formula; system; theory; remark; result
molybdenum disilicide (MoSi2); (2 2 -1) face, C11b structure, unreconstructed, vicinal to (110), second lowest-energy edge termination in PBEsol at midway chemical potentials, whose least coordinated atom is Si with 5 neighbours, stoichiometric; r2SCAN+rVV10 on rescaled PBEsol geometries; not checked against measurements; specific surface energy 2.71 J/m²
amorphous In-Ga-Zn-O (In:Ga:Zn = 2:1:1); "O atom (bonded to 2 In and 1 Zn; 3.46 Å from the defect) at an O vacancy holding one H (charge -1; as H on metal; the missing O was bonded to 2 In and 1 Ga; nearest metals Ga at 1.5 Å, In at 1.7 Å, In at 2.3 Å, Ga at 3.8 Å and In at 3.9 Å)"; LAK on r2SCAN geometries; "such values missed their lab check; a learned potential made the glass; metals trap two of the electrons, and in HSE06 such forms are almost never as stable as charge +1; the sign means little, as η is near 1"; electric quadrupole coupling constant C_Q of the O-17 nucleus -3.60 MHz
electron-impact polar dissociation of Ir(PH3) gas to Ir⁻ + PH3⁺; -; r2SCAN-D4//ωB97X-D3(BJ); not checked against measurements; thermodynamic threshold energy at 0 K 10.37 eV
the reaction CH2CHCHCH2O* + O* → CH2CHCHCHO* + OH* on Ru(0001); -; rev-vdW-DF2; -; "C-H separation at the saddle point for the dissociating bond 1.48 Å; H-O bond length in the transition state (forming bond) 1.16 Å; abs(ν_imag) at the TS, rigid slab 1347 cm^-1; q_Bader(ads) at the TS -1.29 e; E_ZPE(TS) − E_ZPE(IS) -0.21 eV"
one N atom replacing one O atom in a-InGaZnO4 cooled at a rate of 3 K ps⁻¹; host O site with Ga/Zn/Zn/In neighbours originally at 1.85/1.97/2.14/2.21 Å; HISS; "a learned potential made the glass; not checked against measurements, and a related check on crystals missed; one site in one model; includes a lasting rearrangement of the glass"; "(+1/-1) charge transition level below the CBM 1.47 eV; (+1/-1) charge transition level above the VBM 1.98 eV"
dissociation of Rh(acac)3* into Rh(acac)2* and acac* on Rh(111) with 5.1 preadsorbed H atoms per nm²; 1.57 nm² cell, acac: acetylacetonate; r2SCAN+rVV10//rev-vdW-DF2; "the same calculation in rev-vdW-DF2 missed its lab check on clean surfaces' barriers; the energy of spin polarization is rev-vdW-DF2's; DFT didn't follow the whole path; the slab's lower magnetic state isn't used"; forward activation barrier from the adsorbed reactant 1.18 eV
gas-phase reaction [GaEtCl2]2 → 2 GaEtCl2; -; a collision-limit estimate on ωB97M-V//PBE0-D3(BJ); not checked against measurements; "log10(k∞,max/s⁻¹) at 200 °C 8.1; log10(k∞,max/s⁻¹) at 300 °C 10.1; log10(k∞,max/s⁻¹) at 400 °C 11.6"
SiCl4 adsorbed on Si-terminated IrSi(011) (axes b < a < c); -; rev-vdW-DF2; -; "zero-point energy change on adsorption (ΔZPE) 0.02 eV; Bader charge on the adsorbate (net) -0.04 e; adsorption-induced work function change at a coverage of one adsorbate per 1.57 nm² -0.10 eV; highest harmonic vibrational frequency of the adsorbate 590 cm^-1"
amorphous ternary oxide containing indium and zinc in a mole ratio of 1 to 1; "In atom (with a share of the trapped electrons; neighbours O at 2.18, 2.26, 2.26, 2.34 and 2.43 Å; nearest metal In at 2.80 Å; 2.59 Å from the defect) at interstitial H (charge -1; as a hydroxyl; nearest metals In at 2.6 Å, In at 2.6 Å, Zn at 2.7 Å, In at 2.7 Å and Zn at 2.7 Å)"; HSE06 on r2SCAN geometries; "such values missed their lab check, which had only other elements; a learned potential made the glass; the structure isn't a minimum in HSE06; it may ionize in a larger cell; metals trap two of the electrons, and in HSE06 such forms are almost never as stable as charge +1; includes a lasting rearrangement of the glass"; "¹¹⁵In quadrupolar coupling constant C_Q 302 MHz; EFG asymmetry parameter η 0.20"
restructured pre-fluorinated m-HfO2(-111) carrying F, after O-to-F exchange of 0.8 O nm⁻² at 2 F per O removed; A = 1.31 nm² per surface cell; HSE06//r2SCAN+rVV10; a rebuilt layer, which a real surface needn't reach; "valence band edge of the top half of the slab, referenced to the vacuum level -11.26 eV; CBM of the slab's upper half vs. vacuum -4.13 eV"
Al adatom on free-standing 1H-TaS2 monolayer with a Ta monovacancy; -; r2SCAN+rVV10 on rev-vdW-DF2 geometries; "this method missed its lab check; noisy, as this method makes the sheet falsely magnetic"; "E_sheet + E_free atom − E_sheet+atom at the most stable site 7.53 eV; energy at the top of the pass-through barrier, relative to the atom far from the sheet -7.54 eV; relative energy of the deepest site (zero: adatom on pristine sheet) -4.13 eV; relative energy of the pass-through transition state (zero: adatom on pristine sheet) -4.14 eV"
w-Al0.83Sc0.17N:Lu with Lu at 2.08% of cation sites; zero pressure, one Al39Sc8LuN48 SQS, single-domain state; LDA; not checked against measurements; "piezoelectric constant e33 2.14 C m⁻²; piezoelectric constant e31 -0.73 C m⁻²; piezoelectric constant e15 -0.33 C m⁻²; effective thin-film piezoelectric coefficient e31,f -1.81 C m⁻²"